DFT results

Formula & Symmetry & Method & Result & lab value \\
\hline
BiO$_6$Ru$_2$Ti & R3, rhombohedral & PBE & E$_{form}$ -1.3 eV atom⁻¹ & - \\
cubic perovskite HfO$_3$Sr & - & PBEsol & theoretical largest spacing between adjacent energy levels near the Fermi level 3.671 eV; theoretical HOMO-LUMO gap 3.671 eV & band gap 6.1 eV (cubic perovskite) \\